Task: estimate the r2SCAN result for Ti2GeSi in P21/m, monoclinic.
Answer: volume 15.3 Å³ per atom

Task: estimate the r2SCAN result for the (11-20) surface plane of BaY2MnHPO2F2 in R3m, rhombohedral.
Answer: ionization potential 3.37 eV

Task: estimate the HSE06 result for PbMgCd4O2(OH)6F4 in Pm, monoclinic.
Answer: calculated least direct gap 2.12 eV and calculated band gap with spin-orbit coupling 2.12 eV

Task: estimate the r2SCAN result for the (001) surface of Hf3Ta2Al2Si in Cmcm.
Answer: work function 3.68 eV